Computed values

formula & space group & theory & formation energy [eV atom⁻¹] & measured \\
\hline
Cs2CaU2O7 & I4/mmm & r2SCAN+U & -3.08 & - \\
CuLa$_{5}$S$_{8}$ & No. 82 & r²SCAN & -2.18 & - \\
F$_{6}$MgMo & No. 12 & r2SCAN+U+rVV10 & -3.10 & - \\
NH$_{4}$Al(BH$_{4}$)$_{4}$ (ammonium aluminium borohydride) & No. 70 & r2SCAN+rVV10 & -0.17 & - \\
CuGeSiTi & No. 129 & r²SCAN & -0.37 & - \\
Pd$_{9}$TeZr$_{2}$ & No. 123 & r²SCAN & -0.64 & - \\
Rb6KO4 & P63mc & r2SCAN+rVV10 & -1.11 & - \\
CsKSe$_{4}$U & No. 63 & r2SCAN+rVV10 & -1.31 & - \\
CrPdPt$_{2}$ & No. 123 & r²SCAN & -0.34 & - \\
YbNiB4 & Pbam & r²SCAN & -0.52 & - \\
EuO$_{6}$SiTe & No. 149 & r²SCAN & -2.27 & - \\
CsO$_{8}$ & No. 12 & r²SCAN & -0.35 & - \\
As$_{3}$C$_{3}$Ta$_{4}$V$_{2}$ & No. 15 & r²SCAN & -0.65 & - \\
Ba$_{2}$Si$_{4}$Zn$_{3}$ & No. 12 & r²SCAN & -0.34 & - \\
FeGaHf & No. 38 & r²SCAN & -0.38 & - \\
In$_{2}$Mg$_{7}$Pd & No. 15 & r²SCAN & -0.23 & - \\
Cs$_{2}$HgPt & No. 164 & r²SCAN & -0.25 & - \\
In$_{5}$Zr & No. 123 & r²SCAN & -0.09 & - \\
BrIS$_{2}$Sc$_{2}$ & No. 25 & r2SCAN+rVV10 & -1.99 & - \\
Ba$_{3}$C$_{3}$N$_{3}$Rh & No. 176 & r²SCAN & -0.74 & - \\
ClLa$_{5}$Sn$_{3}$ & No. 193 & r²SCAN & -1.23 & - \\
NaAl(CO$_{3}$)(OH)$_{2}$ (dihydroxyaluminum sodium carbonate) & No. 74 & r²SCAN & -1.97 & formation enthalpy -1964 kJ/mol (dawsonite, 298.15 K) \\
As$_{2}$PSc$_{3}$ & No. 164 & r²SCAN & -1.62 & - \\
Y3Cu2Ga7 & Cmmm & r²SCAN & -0.58 & - \\